Computed values

YScAu [Pnma, no. 62] by r²SCAN -> average Bader charge of Y 1.57 e, average Bader charge of Sc 1.44 e, average Bader charge of Au -3.01 e
La2Rh4GaSb3 [P-4m2, no. 115] by r²SCAN -> Ga quadrupolar coupling constant CQ (absolute value) 18.3 MHz, Ga NQR frequency ν_NQR (highest line) 9.15 MHz
Tl5SbS4Cl2 [Amm2, no. 38] by r2SCAN+rVV10 -> energy offset between the first and second valence bands 0.32 eV
Ba2MgRh4Sn3 [P-4m2, no. 115] by r²SCAN -> bandwidth of hyperbolic dispersion 0.00 eV, average imaginary part of the interband relative permittivity (800–2500 nm) 34
Sr2FeAsO6 [Fm-3m] by r2SCAN+U shifted to the HSE06 gap -> refractive index n (λ → ∞) 2.08, electronic part of the relative permittivity (εel) 4.32, index of refraction n for 589 nm light 2.15, Abbe number 18, photon energy hν at the 1 per micron onset of direct absorption 3.51 eV, computed E_onset − Eg 0.22 eV
Ca3AgO4 [Pm-3m, no. 221] by r²SCAN -> imaginary part of the interband dielectric function at 0.5 eV 10, imaginary part of the interband dielectric function at 0.75 eV 8.1, imaginary part of the interband dielectric function at 1 eV 3.2, imaginary part of the interband dielectric function at 1.25 eV 1.2, imaginary part of the interband dielectric function at 1.5 eV 0.60, imaginary part of the interband dielectric function at 2 eV 0.26
Nb2Fe3Ge [P6_3/mmc, no. 194] by r²SCAN -> mean Bader atomic volume of niobium 14.9 Å³, mean Bader atomic volume of iron 12.5 Å³, mean Bader atomic volume of germanium 15.8 Å³
Ba2Pt3CuZn4 [P-4m2, no. 115] by r²SCAN -> distance between the nearest copper and zinc atoms 2.55 Å, distance between the nearest platinum and zinc atoms 2.55 Å, distance between the nearest barium and platinum atoms 3.38 Å